crystal  symmetry  case  method  remark  result
4H-SiC  P63mc  interstitial C next to interstitial C, 4H polytype, charge +2, Cs symmetry, atom: the other of the defect's two C, with 2 C and 2 Si as neighbours  r²SCAN  -  on-site IFC along the stiffest principal axis (rest of the lattice fixed) 75.7 eV/Å²; middle eigenvalue of the on-site force-constant matrix with all other atoms held fixed 33.4 eV/Å²; on-site force constant along the softest direction (all other atoms fixed) 6.50 eV/Å²
molybdenum nickel phosphide (MoNiP)  P-62m  r2SCAN-relaxed structure  r2SCAN + SOC + Boltzmann transport with a constant relaxation time  the same calculation in r2SCAN missed its lab check on Hall coefficients for a constant mean free path  normal Hall coefficient at 295 K (low field along a, negative for n-type conduction) -10.3 ×10⁻¹⁰ m³/C; low-field ordinary Hall coefficient R_H at 295 K for B ∥ c -10.3 ×10⁻¹⁰ m³/C; orientation-averaged normal Hall coefficient at 295 K (low field, negative for n-type conduction) -10.3 ×10⁻¹⁰ m³/C
amorphous SiO2 with 4.1 OH per 100 Å² of surface  -  reaction O-H* + Hf(NMe2)4 → O-Hf(NMe2)3* + HNMe2 (Hf(NMe2)4 = tetrakis(dimethylamido)hafnium) at a full inhibitor layer of butylphosphonic acid (bound by BuPO3H2 + OH* → PC4H10O3* + H2O; 3.4 per nm²), supercell area 1.45 nm², p_gas = 10 Pa  transition-state theory on ωB97M-V//r2SCAN+rVV10  not checked against measurements; from a constrained structure, not a true saddle; one patch of a glass that a learned potential made; the slab has a lower form; with estimated vibrations  log10 of the rate constant from the adsorbed state in s⁻¹ at 250 °C -32.0
SiH* dissociation to H* and Si* on the Ir(111) surface  -  -  r2SCAN+rVV10//rev-vdW-DF2  not checked against measurements  reaction energy with each species adsorbed separately 0.02 eV
SnH2(OH2) → SnH(OH2) + H (gas phase)  -  -  CCSD(T)//ωB97X-D3(BJ)  not checked against measurements  D_0 2.75 eV
elementary step CH3CHC* → CH2CHC* + H* on the Si-terminated (210) surface of HfSi (cell with b < c < a)  -  -  harmonic transition-state theory on rev-vdW-DF2  this method missed its lab check on barriers  200 °C forward rate constant, log10(k/s⁻¹) 7.5; 300 °C forward rate constant, log10(k/s⁻¹) 8.3; 400 °C forward rate constant, log10(k/s⁻¹) 8.9; log10 of the site-normalized backward rate constant in s⁻¹ at unit coverages, 300 °C 8.7
amorphous InGaZnO_x (In/Ga/Zn molar ratio 2/1/1)  -  Zn atom (bonded to 4 O; 3.45 Å from the defect) at interstitial H (charge -1; as H on metal; nearest metals In at 1.8 Å, Ga at 2.4 Å, In at 2.6 Å, In at 3.2 Å and Zn at 3.4 Å)  HSE06 on r2SCAN geometries  such values missed their lab check; a learned potential made the glass; usually not the lowest form at this charge; includes a lasting rearrangement of the glass  C_Q (e²qQ/h) of ⁶⁷Zn -28.9 MHz
gaseous Ta(NEt2)  -  name: (diethylamido)tantalum  PBE0-D3(BJ)//ωB97X-D3(BJ)  not checked against measurements; a ground state's spin is unsure  IP_ad (cation rearranges during geometry optimization) 6.11 eV